Calculations on trigonal WZrK2Cl6 (P-3m1, No. 164) with HSE06@PBE yield a computed bandgap energy of 0.8 eV. Calculations on hexagonal SnC (tin monocarbide) (P63mc, No. 186) with PET-OMat-S (machine-learned potential) yield a formation energy per atom of 0.7 eV/atom.